a threefold-coordinated Ge site (two Ge neighbors, one O neighbor) with H added to its dangling bond near the Al2O3/Ge(001) boundary (0.8 Å into the Ge from interface 1, the upper (001) face of Ge against Al2O3) was studied in DFT-r2SCAN (remark: one site in one model; this method missed its lab check), where its equilibrium Ge-H bond length, charge state 0 equals 1.539 Å, its ωe of the Ge-H stretch, charge state 0 equals 2078 cm^-1, its anharmonic germanium-hydrogen stretching wavenumber, charge 0 equals 2014 cm^-1, its harmonic ω(Ge-D) at charge state 0 equals 1480 cm^-1 and its anharmonic Ge-D stretch wavenumber at charge state 0 equals 1447 cm^-1.